When ZnTa2O6 (C2/m) is calculated with r2SCAN, the heat of formation is -2.74 eV/atom. When a 2D sheet of Nb2AgF12 (P-1) (1L) is calculated with r2SCAN (remark: doubtful: it includes the strain energy of another functional's geometry), the heat of formation is -2.91 eV/atom. We ran r2SCAN on NaHf2ZrO6 (Cm) and found that its heat of formation is -3.37 eV/atom. When Sn2TiTe2Se4 (C2/m) is calculated with MACE-MPA-0 (machine-learned potential) (remark: doubtful: it includes the strain energy of another functional's geometry), the heat of formation is -0.47 eV/atom. We ran PET-MAD-S 1.6 (machine-learned potential) on NaLiPb2S3 (Cm) and found that its heat of formation is -0.98 eV/atom. We ran LDA on Ba2NiO4 (I4/mmm) (remark: doubtful: it includes the strain energy of another functional's geometry) and found that its heat of formation is -2.15 eV/atom. When GeSc2Te4 (R3m) is calculated with rev-vdW-DF2, the heat of formation is -0.87 eV/atom. When TiRuIrAl (F-43m) is calculated with LDA (remark: doubtful: it includes the strain energy of another functional's geometry), the heat of formation is -0.95 eV/atom. When TaNb3Ni4 (I4mm) is calculated with r2SCAN, the heat of formation is -0.16 eV/atom. When Ba3AlO (Pm-3m) is calculated with LDA, the heat of formation is -1.34 eV/atom. We ran r2SCAN on SrPb2Te2Se (Immm) and found that its heat of formation is -1.07 eV/atom. We ran r2SCAN on V5IrGa2 (I4/mmm) and found that its heat of formation is -0.25 eV/atom. When Mg4Ag2Au4InHg (P2/m) is calculated with GAM, the heat of formation is -0.19 eV/atom. When Ca6HfO8 (Fm-3m) is calculated with PBEsol, the heat of formation is -3.21 eV/atom. We ran HSE06 on Ca2Pd6Sn (P-3m1) (remark: doubtful: it includes the strain energy of another functional's geometry) and found that its heat of formation is -0.73 eV/atom. We ran PBEsol on CoCuAl (P21/m) and found that its heat of formation is -0.14 eV/atom. We ran PET-OMat-S+D3(BJ) (machine-learned potential) on Sn2PtS6 (R-3) (remark: doubtful: it relaxed to a cell whose proportions differ from the given one's by over 8%) and found that its heat of formation is -0.55 eV/atom. We ran r2SCAN on WTi2VC4 (R3m) and found that its heat of formation is -0.66 eV/atom. When PdIn2 (Fddd) is calculated with MACE-MPA-0 (machine-learned potential), the heat of formation is -0.40 eV/atom. We ran HSE06 on V2Pd5 (C2/c) (remark: doubtful: it includes the strain energy of another functional's geometry) and found that its heat of formation is -0.41 eV/atom. When La3Co2Si2N3 (I4/mmm) is calculated with HSE06 (remark: doubtful: it includes the strain energy of another functional's geometry), the heat of formation is -1.07 eV/atom. We ran MACE-MPA-0 (machine-learned potential) on MoReS4 (Pmmn) (remark: doubtful: it includes the strain energy of another functional's geometry) and found that its heat of formation is -0.63 eV/atom. When a 2D sheet of AuCoF6 (P-1) (1L) is calculated with rVV10, the heat of formation is -1.41 eV/atom. When TiCo2NiSi2 (Pmn21) is calculated with OFR2 (remark: doubtful: it includes the strain energy of another functional's geometry), the heat of formation is -0.59 eV/atom. We ran r²SCAN+SOC on YScIr (Pnma) and found that its heat of formation is -0.87 eV/atom. When ordered Li3AcAs0.5P1.5 (Cm) is calculated with PBEsol, the heat of formation is -0.99 eV/atom. When Nb2Mo3Si10 (Fmmm) is calculated with PET-OMat-S (machine-learned potential), the heat of formation is -0.46 eV/atom. When Pd2NiAu (R-3m) is calculated with SevenNet-0 (machine-learned potential), the heat of formation is 0.04 eV/atom. When CdSnGe2O6 (C2/c) is calculated with MACE-MPA-0 (machine-learned potential), the heat of formation is -1.58 eV/atom. We ran optB86b-vdW on Sr6Ga5N (R-3c) (remark: doubtful: it includes the strain energy of another functional's geometry) and found that its heat of formation is -0.57 eV/atom. When TaW2Mo (Fm-3m) is calculated with r2SCAN, the heat of formation is -0.07 eV/atom. When WAlO4 (C2/m) is calculated with r2SCAN, the heat of formation is -2.74 eV/atom.